Within r2SCAN+rVV10, amorphous Y55Hf45 oxynitride with 27% N (remark: a learned potential made the glass) is found to have a mass density (ρ) of 7.17 g/cm^3.

a-Sn0.43Ga0.37Al0.13Zn0.07O1.68 was studied in r2SCAN+rVV10 (remark: a learned potential made the glass), where its mass density (ρ) equals 5.69 g/cm^3.